DFT results

Crystal; Space group; Case; Theory; Remark; Result
an O vacancy with added N near the interface of amorphous HfO2 on amorphous In3GaZn2O8; -; 0.1 Å into the amorphous HfO2 from interface 1; hybrid DFT (HSE06); one site in one model; "net spin moment (charge state +4) 1 μB; length of the N atom's shortest bond, to O (charge state +4) 1.293 Å; intrinsic atomic orbital (IAO) charge of the N atom (charge state +4) 0.06 e; largest Hirshfeld spin of one atom, on N (charge state +4) 0.47 μB"
bare (0001)-oriented ruthenium surface; -; "surface Ru atom (bonded to 9 Ru, and to O of the adsorbate; level with the adsorbate-free surface's top heavy atom) beside intact adsorbed SiMe3(OH), θ = 0.99 nm⁻²"; PBEsol ΔSCF on r2SCAN+rVV10 geometries; its lab check passed, but had no case like this; "core-level Ru 3d5/2 binding energy (from the Fermi level, calibrated to one measured line) 279.86 eV; core-level Ru 3d5/2 binding-energy shift (relative to the substrate's own line) -0.13 eV"
dried amorphous SiO2, with strained, exposed Si and 1.4 free OH per nm²; -; BCl3 adsorbed, 1.45 nm² cell, gas at 10 Pa; transition-state theory on HSE06-D3(BJ)//r2SCAN+rVV10; "not checked against measurements; one patch of a glass that a learned potential made; the slab has a lower form"; log10 of the equilibrium fractional coverage by the intact molecule, ignoring reactions (250 °C) -7.2
non-crystalline In-Zn oxide of metal composition In:Zn = 1:3; -; "O atom (bonded to 2 In and 2 Zn; 3.73 Å from the defect) at interstitial H (charge +1; as a hydroxyl; nearest metals Zn at 2.4 Å, Zn at 2.4 Å, Zn at 2.4 Å, In at 2.5 Å and In at 2.7 Å)"; LAK on r2SCAN geometries; "such values missed their lab check; a learned potential made the glass"; quadrupole coupling C_Q of ¹⁷O 0.98 MHz
LaRe2Si2; Imma; r2SCAN structure, axes a < b < c; HSE06 + Boltzmann transport with a constant mean free path; "the same calculation in r2SCAN missed its lab check; so anisotropic that a polycrystal's value can lie far from the mean"; "apparent carrier density from the size of the mean Hall coefficient at 295 K 3.47 ×10²² cm⁻³; Hall mobility at 295 K per nm of mean free path 0.534 cm²/(V s)"
the reaction HCl* → Cl* + H* on Si-terminated tetragonal MoSi2(112) precovered with 4.8 Si per nm²; -; 1.24 nm² cell; harmonic transition-state theory on RPBE//rev-vdW-DF2; -; "log10 of the forward rate constant in s⁻¹ (200 °C) 11.2; log10 of the forward rate constant in s⁻¹ (300 °C) 11.3; log10 of the forward rate constant in s⁻¹ (400 °C) 11.3; log10 of the reaction probability per collision from the gas (300 °C) -3.6"
In4AsP3; P-43m; interstitial Ta, an ordered alloy; HSE06 + a hydrogenic model with r2SCAN's band mass; "a lower state may be missing; spin-orbit coupling matters here, and is left out; less sure for a partly filled d or f shell; this method missed its lab check"; "transition level above valence band (+1/0) 1.15 eV; transition level below conduction band (+1/0) 0.00 eV"
electron-induced loss of a singly charged bromine cation from gas-phase NBr2 leaving neutral NBr and 2 free electrons; -; -; ωB97M-V//ωB97X-D3(BJ); not checked against measurements; thermochemical threshold energy at 0 K 13.20 eV
c-silicon; -; Ru interstitial (Ru_{i}), most stable geometry for each charge state; hybrid DFT (HSE06); -; "change in formation energy at a hydrostatic volume change of -1.5% (charge -1, Fermi level at the valence band top) -2 meV; change in formation energy at a hydrostatic volume change of +1.5% (charge -1, Fermi level at the valence band top) 3 meV"
NbAu2; P6/mmm; cell and coordinates from the r²SCAN meta-GGA; r2SCAN with spin–orbit coupling; the lattice has imaginary phonons at 295 K in one or more functionals; mean Fermi velocity 7.77 ×10⁵ m/s
isolated He⁰–Y⁰ atom pair; -; ΔE = E_pair − ΣE_atom, lowest electronic state identified; scalar-relativistic MP2; not checked against measurements; "interaction energy (0.3 Å apart) 705.8 eV; interaction energy (0.35 Å apart) 511.1 eV; interaction energy (0.4 Å apart) 377.8 eV; interaction energy (0.45 Å apart) 281.9 eV; interaction energy (0.5 Å apart) 212.4 eV; interaction energy (0.6 Å apart) 125.1 eV"
an extra Sn atom in hydrogenated amorphous silicon carbonitride (SiCN:H) with 39% H; -; mean over cells' lowest sites; DD-PBE0 on r2SCAN geometries; "not checked against measurements; the glass is a bond-switching model"; transition level above valence band (+2/0) 2.05 eV